First-principles data

Q: What does PET-OMat-S (machine-learned potential) give for Au₂Cd₃ (P3̄m1, #164)?
A: The formation energy per atom is -0.19 eV/atom.

Q: What does hybrid DFT (HSE06) give for Ti₃As₄ (I4̄3d, #220)?
A: The formation energy per atom is -0.69 eV/atom.

Task: estimate the BEEF-vdW result for ordered Ga₀.₅Al₀.₅P₀.₂₅As₀.₇₅ (R3m, #160).
Answer: formation energy per atom -0.43 eV/atom

Task: estimate the hybrid DFT (HSE06) result for ordered NaLaS₀.₅Se₁.₅ (P3m1, #156).
Answer: formation energy per atom -1.95 eV/atom

Q: What does GAM give for KInSi (P6̄m2, #187)?
A: The formation energy per atom is 0.18 eV/atom.

Q: What does RPA@r2SCAN give for Hf3TiBi2P2 (P3m1)?
A: The formation energy per atom is -0.85 eV/atom.

Task: estimate the DFT (r2SCAN) result for BaAlAgGe2 (I-4m2).
Answer: formation energy per atom -0.38 eV/atom

Task: estimate the DFT-PBEsol result for Sc6GaN7 (R-3).
Answer: formation energy per atom -1.76 eV/atom